Computed values

monoclinic AmMnI6 [C2/m, #12] by r2SCAN+U+rVV10 → mean atoms-in-molecules (AIM) charge on Mn 1.19 e, mean atoms-in-molecules (AIM) charge on Am 1.68 e, mean atoms-in-molecules (AIM) charge on I -0.48 e
C24H20BNa [I-42m] by r2SCAN+rVV10 → m_h (∥ ab) 3.5 m0, effective mass of holes in the c direction 7.8 m0
orthorhombic TiLa2N3H [Immm, #71] by DFT (r2SCAN) → energy separation ΔE to the next valence band 0.48 eV
tetragonal CuNiTi [I4mm, #107] by DFT (r2SCAN) → Im ε_inter at ħω = 0.5 eV 2.8, Im ε_inter at ħω = 0.75 eV 23, Im ε_inter at ħω = 1 eV 18, Im ε_inter at ħω = 1.25 eV 13, Im ε_inter at ħω = 1.5 eV 21, Im ε_inter at ħω = 2 eV 20
Rb2Cl13 [P-1] by r2SCAN+rVV10 → V/N 30.2 Å³/atom
monoclinic ZnCa2AsP [P21/m, #11] by r2SCAN shifted to the HSE06 gap → refractive index in the long-wavelength limit 2.96, clamped-ion dielectric permittivity ε(∞) 8.79, real refractive index (589 nm) 3.59, long-wavelength refractive-index anisotropy 0.148, Δn at 589 nm 0.435, direct optical absorption onset E_onset at 1 μm⁻¹ 2.05 eV
monoclinic UCs2I5Br [Cm, #8] by r2SCAN+U → D_calc 4.72 g/cc
tetragonal SnCrRh2 [P4/mmm, #123] by DFT (r2SCAN) → ρ × λ (worst axis) 16.4 ×10⁻¹⁶ Ω m²
trigonal TlHgY [P-3m1, #164] by DFT (r2SCAN) → L* (CIELAB colour) 81, a* 0.00, CIE 1976 b* coordinate 1, chroma in the CIE L*a*b* colour space 1
rhombohedral Os3Pa2Si [R-3m, #166] by DFT (r2SCAN) → number of 6d electrons per protactinium atom in filled states 3.0, E_F-referenced center of mass of the occupied Pa 6d partial DOS -3.12 eV, number of 5f electrons per protactinium atom in filled states 1.7, E_F-referenced center of mass of the occupied Pa 5f partial DOS -1.40 eV, number of 5d electrons per osmium atom in filled states 6.9, E_F-referenced center of mass of the occupied Os 5d partial DOS -2.69 eV
trigonal AgLaP2Se6 [P-31c, #163] by r2SCAN+rVV10 → ab-plane effective electron mass 0.70 m0, m_e* along c 14 m0
tetragonal Ga3Pd4NiSr2 [P-4m2, #115] by DFT (r2SCAN) → partial DOS of Sr 4d states at E_F per eV and Sr atom 0.46, partial DOS of Ni 3d states at E_F per eV and Ni atom 1.20, partial DOS of Pd 4d states at E_F per eV and Pd atom 0.30, partial DOS of Ga 4s states at E_F per eV and Ga atom 0.055, partial DOS of Ga 4p states at E_F per eV and Ga atom 0.62
tetragonal ScSrAs [I4/mmm, #139] by r2SCAN+rVV10 → calculated electronic band gap 0.00 eV
tetragonal Ni9LaGe4 [I4/mcm, #140] by DFT (r2SCAN) → real part of the dielectric function at 633 nm -2.7, absorptive part ε_2 of the complex permittivity for 633 nm light 17
orthorhombic Pd4FeTi [Cmmm, #65] by DFT (r2SCAN) → net magnetization 0.51 Bohr magnetons per atom
L21 InCu2Er by DFT (r2SCAN) → Im ε_inter at ħω = 3 eV 14, Im ε_inter at ħω = 5 eV 9.1